Calculated properties

O vacancy near the interface of amorphous SiO2 on one-layer MoS2, 5.5 Å into the amorphous SiO2 from interface 2, at a site bonded to 2 Si
functional: HISS
remark: one site in one model; a metastable level in HSE06; not converged with the cell's size; the same calculation in HSE06 missed its lab check
trap energy above the valence band of 1L MoS2, +2/+1 transition: 0.11 eV